orthorhombic nickel germanide, +3% axial strain in the [010] direction / r²SCAN (remark: doubtful) / energy relative to the unstrained cell: 4.035 meV/atom
Hg3ZnSe4 (space group R3m), +1% biaxial strain in the (11-20) plane / HSE06 / energy relative to the unstrained cell: 1.570 meV/atom / mean in-plane stress, positive in tension: 0.888 GPa
Y4Au3Li (space group P4/mmm, No. 123), -1.2% biaxial strain parallel to (001) / PET-OMat-S (machine-learned potential) / energy relative to the unstrained cell: 1.779 meV/atom / mean in-plane stress, positive in tension: -0.993 GPa
In2GaAlO6 (space group P-6m2, No. 187), +1.6% biaxial strain parallel to (0001) / r²SCAN / energy relative to the unstrained cell: 5.684 meV/atom / mean in-plane stress, positive in tension: 4.962 GPa
Zn2Mg2SeTe3 (space group R3m, No. 160), +1% axial strain in the [11-20] direction / PBEsol / energy relative to the unstrained cell: 0.451 meV/atom / uniaxial stress, positive in tension: 0.499 GPa
cuprite (copper(I) oxide), +0.75% axial strain in the [111] direction / PET-OMAD-S (machine-learned potential) / energy relative to the unstrained cell: 0.101 meV/atom / uniaxial stress, positive in tension: 0.288 GPa
Ca2ThS4 (space group Cmmm, No. 65), -3% axial strain in the [001] direction / PBEsol / energy relative to the unstrained cell: 6.833 meV/atom / uniaxial stress, positive in tension: -2.740 GPa
HfSnS2Se2 (space group P-3m1), -0.5% biaxial strain in the (0001) plane / PET-MAD-S 1.6+D3(BJ) (machine-learned potential) / energy relative to the unstrained cell: 0.561 meV/atom / mean in-plane stress, positive in tension: -0.770 GPa
silicon carbide (SiC) (space group P-6m2, No. 187), -1% axial strain in the [0001] direction / r2SCAN+rVV10 / energy relative to the unstrained cell: 0.166 meV/atom / uniaxial stress, positive in tension: -0.317 GPa
Bi2GeO5 (space group Cmc21, No. 36), +2% biaxial strain parallel to (001) / PBEsol / energy relative to the unstrained cell: 6.333 meV/atom / mean in-plane stress, positive in tension: 3.381 GPa
selenium (Se) (space group P3121, No. 152), under +1.5% shear between [11-20] and [0001] / r2SCAN+D3(BJ) / energy relative to the unstrained cell: 0.416 meV/atom / shear stress: 0.328 GPa
MgCd2SeSTe (space group Cm, No. 8), (001)-plane biaxial strain: +3%, cell clamped out of plane / r²SCAN / energy relative to the unstrained cell: 16.44 meV/atom / mean in-plane stress, positive in tension: 2.864 GPa
Li3Sb (space group Fm-3m), +1.2% shear strain between [110] and [001] / SevenNet-0 (machine-learned potential) / energy relative to the unstrained cell: 0.225 meV/atom / shear stress: 0.344 GPa
Mg2Cd3S3Se2 (space group R3m, No. 160), +1.5% biaxial strain parallel to (0001) / OFR2 / energy relative to the unstrained cell: 2.464 meV/atom / mean in-plane stress, positive in tension: 1.354 GPa
zinc-blende GaAs (space group F-43m), +1.2% uniaxial strain along [111] / GFN1-xTB (tight binding) / energy relative to the unstrained cell: 0.959 meV/atom / uniaxial stress, positive in tension: 1.071 GPa
hexagonal lanthana (space group P-3m1, No. 164), -1.5% axial strain in the [11-20] direction / MS1 / energy relative to the unstrained cell: 0.790 meV/atom / uniaxial stress, positive in tension: -1.031 GPa
TaNb4Mo (space group Cmmm), -2% uniaxial strain along [100] / PET-OMAD-S (machine-learned potential) / energy relative to the unstrained cell: 3.064 meV/atom / uniaxial stress, positive in tension: -2.947 GPa
TaPd2 (space group Immm), +1.2% biaxial strain in the (001) plane / PET-OMat-S (machine-learned potential) / energy relative to the unstrained cell: 4.687 meV/atom / mean in-plane stress, positive in tension: 3.822 GPa
RbInSe (space group Cmcm, No. 63), +1% axial strain in the [010] direction / PBEsol / energy relative to the unstrained cell: 0.403 meV/atom / uniaxial stress, positive in tension: 0.382 GPa
Au2BrI (space group P-421m), -0.5% uniaxial strain along [110] / r2SCAN+D3(BJ) / energy relative to the unstrained cell: 0.044 meV/atom / uniaxial stress, positive in tension: -0.097 GPa
zinc(II) oxide (ZnO) (space group F-43m, No. 216), +0.8% biaxial strain parallel to (110) / MACE-MPA-0 (machine-learned potential) / energy relative to the unstrained cell: 1.028 meV/atom / mean in-plane stress, positive in tension: 1.657 GPa
Ga2AlNP2 (space group I-4m2), +3% uniaxial strain along [001] / MS-PBEl / energy relative to the unstrained cell: 4.523 meV/atom / uniaxial stress, positive in tension: 3.136 GPa
Mg2ZnCdSe4 (space group Cm, No. 8), +3% biaxial strain parallel to (010) / r²SCAN / energy relative to the unstrained cell: 13.18 meV/atom / mean in-plane stress, positive in tension: 2.686 GPa
YbNi2Si2 (space group I4/mmm), -1.5% biaxial strain in the (100) plane / MACE-MPA-0 (machine-learned potential) / energy relative to the unstrained cell: 4.823 meV/atom / mean in-plane stress, positive in tension: -3.497 GPa